Computed values

At the DD-r²SCAN level, tantalum at an interstitial site (Ta_i) in m-HfO2 (spin state with total moment 0 μB for defect charge +5 and 1 μB for defect charge +4) (remark: the same atoms are lower as another defect; an unsure charge correction; the host also self-traps holes; such barriers missed their lab check, and real ones can be far lower) shows a classical hole capture barrier at charge +4 from the configuration coordinate diagram of 0.75 eV and a Marcus activation energy for hole capture by the defect in charge state +4 of 0.65 eV.